Simulation summary

B20 cobalt monosilicide (under uniaxial strain of +1.2% in the [110] direction) was studied in DFT (r2SCAN), where its wavenumber of the lowest-lying optical phonon at the Brillouin zone centre (negative if imaginary) equals 200.7 1/cm.